Computed values

r2SCAN predicts that Y₄SbS₂ in Cmcm, no. 63 has a Wulff shape elongation of 1.04, a flatness of the equilibrium crystal shape of 1.058, a relative area of the most exposed facet family in the Wulff construction of 52 %, a weighted surface energy of the Wulff shape of 0.88 J m-2, an energy of formation of a 5 nm nanocrystal of -1.527 eV atom⁻¹ and a Wulff shape sphericity Ψ of 0.89.

band alignment in G0W0 (on r2SCAN's bands) gives the (010) surface of LiAlSe2 in Pna21 (atoms: as cut) an ionization energy (G0W0) of 7.15 eV and an E_vac − E_CBM (G_0W_0) of 2.09 eV.

r2SCAN predicts that Al₄Ag₈Sr in I4/mmm, no. 139 has an enthalpy of formation of -0.18 eV atom⁻¹.

r2SCAN gives NdBa₂SbO₆ in R-3, no. 148 (remark: 4f levels left out) a calculated Eg of 4.80 eV.